Simulation summary

When GaZn4Sr5 (space group P4/mmm) is calculated with r2SCAN, the perceptual lightness L* is 83, the color coordinate a* is -1, the CIELAB b* is 0.00 and the chroma C* is 1.

We ran r2SCAN shifted to the HSE06 gap on Rb2ZnF6 (space group Fm-3m) and found that its long-wavelength refractive index is 1.82, its ε_inf is 3.31, its real refractive index (589 nm) is 2.36, its direct absorption onset at α = 1 μm⁻¹ is 2.29 eV, its computed offset of the absorption onset above the band gap is 0.21 eV and its direct absorption onset at α = 10 μm⁻¹ is 2.37 eV.

We ran r2SCAN+rVV10 on InS (space group Immm) and found that its formation energy is -0.7 eV atom⁻¹. In the lab, InS (Pnnm) shows a formation enthalpy of -133.9 kJ/mol, or -0.6939 eV/atom (298 K).

When Bi2KRb4Cs (space group P-6m2) is calculated with r2SCAN+rVV10, the formation energy is -0.5 eV atom⁻¹.

When ZnIn2Ga (space group R3m) is calculated with r2SCAN, the closest Zn–Ga contact distance is 2.56 Å, the closest Zn–In contact distance is 2.88 Å and the closest In–Ga contact distance is 2.94 Å.

We ran r2SCAN+rVV10 on WNaCsS4 (space group P2_1/m) and found that its V/N is 29 Å3/atom.

When KScMo2O8 (space group P-3m1) is calculated with HSE06, the computed VBM–CBM gap is 5.2 eV.

When epsilon-InAu3 is calculated with r2SCAN, the Au 5d PDOS at E_F (states/eV/Au atom) is 0.092, the In 5s PDOS at E_F (states/eV/In atom) is 0.15 and the In 5p PDOS at E_F (states/eV/In atom) is 0.39.

We ran r2SCAN shifted to the HSE06 gap+SOC on PbZnCs2 (space group Cmcm) and found that its long-wavelength refractive index is 3.32, its ε_inf is 11.0, its real refractive index (589 nm) is 2.79, its double refraction at long wavelengths is 0.880, its Δn(589 nm) is 0.691 and its direct absorption onset at α = 1 μm⁻¹ is 0.97 eV.

We ran r2SCAN on Hg3Zr5 (space group P4/mmm) and found that its closest Zr–Hg contact distance is 3.07 Å.

We ran r2SCAN+rVV10 on MoKCsSe4 (space group P2_1/m) and found that its convex hull distance ΔE_hull is 2 meV/atom, its atomisation energy per atom is 3.64 eV atom⁻¹ and its D_calc is 4.17 g/cc.

We ran r2SCAN on Fe7Ti4Ge6 (space group Im-3m) and found that its saturation magnetization is 0.35 T and its electron spin polarisation at ε_F is -3 %.

We ran r2SCAN on IrLaGe (space group Pnma) and found that its DOS at the Fermi level (SOC included) is 0.53 per eV per atom.

When BiGe5Te4 (space group I4/mmm) is calculated with r2SCAN+rVV10, the perceptual lightness L* is 93, the color coordinate a* is 1, the CIELAB b* is -1 and the chroma C* is 1.

We ran r2SCAN+rVV10 on RbRe2O2F9 (space group P2/c) and found that its V/N is 14 Å3/atom.

We ran r2SCAN on Co2FeMgC (space group C2/m) and found that its magnetic moment per atom is 0.0 Bohr magnetons per atom.

We ran r2SCAN on SnCaBa (space group P6_3mc) and found that its number of 5p electrons per barium atom in filled states is 6.0, its centre of gravity of the occupied Ba 5p states with respect to the top of the valence band is -14.01 eV, its number of 5s electrons per tin atom in filled states is 1.7, its centre of gravity of the occupied Sn 5s states with respect to the top of the valence band is -6.43 eV, its number of 5p electrons per tin atom in filled states is 4.5 and its centre of gravity of the occupied Sn 5p states with respect to the top of the valence band is -1.02 eV.

When GaPt4Ca2Ge3 (space group P-4m2) is calculated with r2SCAN, the density of states at the Fermi energy is 0.51 per eV per atom.

When C4H8O2S2 (space group P21/c) is calculated with r2SCAN+rVV10, the modulus of the sulfur nuclear quadrupole coupling e²Qq/h is 31.5 MHz and the highest zero-field quadrupole resonance frequency of the S nuclei is 16.1 MHz.

When LuAlO3 (space group Cmcm) is calculated with r2SCAN, the number of 2p electrons per oxygen atom in filled states is 5.1 and the centre of gravity of the occupied O 2p states with respect to the top of the valence band is -2.53 eV.

When PuSc2TlO8 (space group Cmmm) is calculated with HSE06, the computed lowest direct bandgap is 2.52 eV.

We ran r2SCAN+rVV10 on AgRb3Se2 (space group R-3c) and found that its number of 4p electrons per rubidium atom in filled states is 6.0, its centre of gravity of the occupied Rb 4p states with respect to the top of the valence band is -10.59 eV, its number of 4d electrons per silver atom in filled states is 9.8, its centre of gravity of the occupied Ag 4d states with respect to the top of the valence band is -3.28 eV, its number of 4p electrons per selenium atom in filled states is 5.2 and its centre of gravity of the occupied Se 4p states with respect to the top of the valence band is -0.68 eV.

We ran r2SCAN+rVV10 on C12H10O12Pb3 (space group C2/c) and found that its computed smallest same-k valence-to-conduction gap with SOC is 4.06 eV.

We ran r2SCAN on BiSn3Ir4Sr2 (space group P-4m2) and found that its unscreened plasma energy of the conduction electrons is 3.30 eV, its minimum Drude plasma frequency over polarization directions is 1.90 eV, its lowest plasmon frequency is 12.40 eV, its plasmonic figure of merit −ε′/ε″ at 633 nm is 0.46, its absorptance averaged over the solar spectrum in the opaque limit is 41 % and its luminous transmittance T_lum for a 10 nm thin film is 35 %.

When MoZnRbF6 (space group Imma) is calculated with r2SCAN+U, the number of 2p electrons per fluorine atom in filled states is 5.7 and the centre of gravity of the occupied F 2p states with respect to the top of the valence band is -4.50 eV.

When Ca2InGa (space group P4/mmm) is calculated with r2SCAN, the Ca 3d PDOS at E_F (states/eV/Ca atom) is 0.32, the In 5s PDOS at E_F (states/eV/In atom) is 0.044, the In 5p PDOS at E_F (states/eV/In atom) is 0.47, the Ga 4s PDOS at E_F (states/eV/Ga atom) is 0.043 and the Ga 4p PDOS at E_F (states/eV/Ga atom) is 0.55.

We ran r2SCAN shifted to the HSE06 gap on CaHgC2O6 (space group R-3) and found that its long-wavelength refractive index is 1.77, its ε_inf is 3.14, its real refractive index (589 nm) is 1.80, its double refraction at long wavelengths is 0.206, its Δn(589 nm) is 0.223 and its V-number is 35.

When TiGeSi (space group C2/c) is calculated with r2SCAN, the average Ti Bader charge is 1.27 e, the average Ge Bader charge is -0.61 e and the average Si Bader charge is -0.65 e.

We ran r2SCAN+rVV10 on PuIn2CsI6 (space group P1) and found that its m_h* at 8° from [01−1] is 0.41 m₀, its m_h* at 19° from [111] is 1.1 m₀ and its m_h* at 12° from [1−1−1] is 1.8 m₀.

We ran r2SCAN+U on Mn8Ca6Sr2O23 (space group Pmm2) and found that its average Sr Bader charge is 1.60 e, its average Ca Bader charge is 1.62 e, its average Mn Bader charge is 1.94 e and its average O Bader charge is -1.24 e.

When HoCu2Si2 (space group I4/mmm) is calculated with r2SCAN, the Cu-site V_zz is -1.33 ×10²¹ V/m², the quadrupole asymmetry parameter for copper is 0.00, the modulus of the copper nuclear quadrupole coupling e²Qq/h is 7.09 MHz, the highest zero-field quadrupole resonance frequency of the Cu nuclei is 3.55 MHz, the Si-site V_zz is 1.06 ×10²¹ V/m² and the quadrupole asymmetry parameter for silicon is 0.00.

We ran r2SCAN on MoCrSi4 (space group P4/mmm) and found that its V/N is 13 Å3/atom.